Calculated properties

formula	symmetry	case	theory	remark	result
NaAg$_3$Ta$_{12}$O$_{32}$	P222, no. 16	-	HSE06	-	calculated E$_g$ (with SOC) 3.75 eV; ρ 9.49 g cm⁻³; decomposition energy (negative if stable) 20 meV/atom
BaCuSeF	P4/nmm, no. 129	gap: HSE06, wavelength: 589, thickness: 500	r2SCAN with independent particles and HSE06's gap, at long wavelengths	-	independent-particle refractive index in the long-wavelength limit 2.30; independent-particle birefringence Δn in the long-wavelength limit 0.147
NdMnIrSi$_2$	P4/nmm, no. 129	-	r²SCAN	4f moments left out	maximum on-site magnetic moment 3.71 Bohr magnetons; saturation magnetization 0.00 T; absolute DOS spin polarization at E$_F$ 0.00 %; min(E$_{non}$-FM) − E$_{FM}$ -82 meV per magnetic atom
Bi$_8$Te$_3$	R-3m, no. 166	(0001) slab	r2SCAN+rVV10	-	specific surface energy 0.23 J/m2
Bi$_{15}$NiV$_{16}$O$_{64}$	I-4m2, no. 119	-	r²SCAN	-	maximum on-site magnetic moment 1.74 Bohr magnetons; saturation magnetization 0.01 T
LiSc$_4$Pt$_3$	I4/mmm, no. 139	(103) slab	r²SCAN	-	specific surface energy 1.34 J/m2
KIn$_2$Sb$_2$	C2/m, no. 12	-	r2SCAN+rVV10	-	Wulff shape elongation 1.09; degree of flatness of the equilibrium particle shape 1.036; area fraction of the dominant facet family in the Wulff shape 20 %; mean surface energy of the equilibrium morphology 0.41 J/m2; E$_{form}$ (5 nm NP) -0.234 eV atom⁻¹; sphericity of the Wulff shape 0.95
BaSn	Cmcm, no. 63	(010) slab	r²SCAN	-	WF 1.74 eV
PbGe26Te27	Fm-3m	-	HSEsol	-	formation energy -0.06 eV atom⁻¹
ScV2O6	C2/m	(100) surface, on: cation	r2SCAN+U	-	energy of adsorption of H$_2$O at a metal or metalloid ion site -1.09 eV; energy of adsorption of NH$_3$ at a metal or metalloid ion site -1.27 eV; relative energy of adsorption ΔE$_{ad}$(H$_2$O) − ΔE$_{ad}$(NH$_3$) at a surface metal or metalloid ion 0.19 eV
AgGaSeS	Cc	(11-1) surface	r2SCAN+rVV10	-	specific surface energy 0.54 J/m2
Bi2SbTe3	P-3m1	-	HSE06 with spin-orbit coupling	-	HSE06 band gap reduction due to spin-orbit coupling 0.00 eV